Calculated properties

MoIr3 (P6_3/mmc, No. 194)
functional: DFT-r2SCAN
RMS Fermi velocity v_F,rms: 5.50 10⁵ m/s
a-axis plasma frequency: 5.50 eV
plasma frequency along the b axis: 5.50 eV
plasma energy along the c direction: 5.80 eV